Simulation summary

| Formula | Symmetry | Theory | Result |
|---|---|---|---|
| rhombohedral ZnIn₂S₄ | R3m | rVV10 | ΔH_f -0.7 eV per atom |
| LiK₂AlCl₆ | Fm-3m | DFT (PBEsol) | static dielectric constant ε_0 13 |